Computed values

slab model of the orthorhombic Pca21 Hf0.5Zr0.5O2 (001) surface (free-standing, 6 cation layers), [001] polar axis, layer-by-layer Hf/Zr ordering, H2O adsorption on both faces (4 per face per 26 Å²), faces assigned by as-cut polarity
functional: r2SCAN+rVV10
remark: not checked against measurements; the film left that phase as it relaxed, and what it became depends on the search
excess energy per surface area (mean of both faces, relative to the crystal and free H2O at 0 K): -1.020 J/m²
energy relative to the bulk monoclinic (P21/c) phase and free H2O at 0 K: -241.3 meV per cation